Simulation summary

Formula & System & Method & Wiberg bond index of the Si–As bond to the leaving group & Intrinsic atomic orbital partial charge on the central silicon atom [e] & Leaving-arsenic IAO charge [e] \\
\hline
intermediate in the aqueous oxidation of the Si-As bond of SiH2(OH)-AsH2 (a cluster model of arsenic-doped silicon) by H2SO5 & 3 further explicit waters, etchant at 1 mol/L, its parts already together, multistep oxidation; at this point: with the bond whole after the oxidant has split & ωB97M-V/SMD//B3LYP-D4 & 0.77 & 1.06 & 0.90 \\